Calculated properties

## Cd2Mg2STe3 (P3m1)
PBEsol results
remark: doubtful
mean clamped-ion dielectric constant: 6.632
directionally averaged long-wavelength refractive index: 2.575

## trigonal silver fulminate (AgNCO), at 12 GPa
HLE16 results
mean clamped-ion dielectric constant: 3.431
directionally averaged long-wavelength refractive index: 1.852
extraordinary minus ordinary refractive index: 0.492

## KRb3Sr4Bi2As2 (Imm2)
PBEsol results
remark: doubtful
mean clamped-ion dielectric constant: 6.699
directionally averaged long-wavelength refractive index: 2.588

## AuInS2 (R-3m)
PBEsol results
remark: doubtful
mean clamped-ion dielectric constant: 7.839
directionally averaged long-wavelength refractive index: 2.800

## Cs2PoI6 (I4/m), +4.5% biaxial strain in the (001) plane
r2SCAN results
mean clamped-ion dielectric constant: 4.310
directionally averaged long-wavelength refractive index: 2.076
extraordinary minus ordinary refractive index: 0.015

## Ag2AlBSe4 (I-4)
PBEsol results
remark: doubtful
mean clamped-ion dielectric constant: 8.363
directionally averaged long-wavelength refractive index: 2.892

## Ga4CO4 (Cmc2_1)
r²SCAN+D4 results
mean clamped-ion dielectric constant: 3.799
directionally averaged long-wavelength refractive index: 1.949

## CsKAuBi (Ama2)
PBEsol results
remark: doubtful
mean clamped-ion dielectric constant: 8.744
directionally averaged long-wavelength refractive index: 2.957

## Rb4OBrI (I4mm), on the lattice of K4OBrI
r²SCAN+D3(BJ)-ATM results
remark: doubtful
mean clamped-ion dielectric constant: 2.885
directionally averaged long-wavelength refractive index: 1.699

## SnSi4O9 (C2)
r2SCAN results
mean clamped-ion dielectric constant: 3.308
directionally averaged long-wavelength refractive index: 1.819

## Ca2Hf3O8 (C2/m)
r²SCAN+D3(BJ) results
mean clamped-ion dielectric constant: 3.600
directionally averaged long-wavelength refractive index: 1.897

## YLuGe2O7 (C2)
r2SCAN results
remark: doubtful: the cells may differ in a second way, such as a distortion that only some of them made, so their differences needn't come from the stated change
mean clamped-ion dielectric constant: 3.319